r2SCAN on HSE06 geometries predicts that a N-on-O substitution in argutite (germanium dioxide) (charge +2, spin 1/2, about C1 symmetry, nucleus: Ge with 5 O at 1.76 to 2.18 Å and 1 N at 1.86 Å, 1.86 Å from the atom with the most spin) (remark: this charge is never the stable one; the sign means little, as η is near 1) has a ⁷³Ge quadrupolar coupling constant of 32.2 MHz.